Calculated properties

When the B–Li complex (B_Si–Liᵢ) in silicon (C3v-symmetric defect, net charge 0) is calculated with r²SCAN, the mean distance from B to 4 Si neighbours (for the defect's B, 64-site cell, one k-point) is 2.130 Å, the bond length Li-B (at the defect, 64-site cell, one k-point) is 2.213 Å and the net spin moment is 0 μB.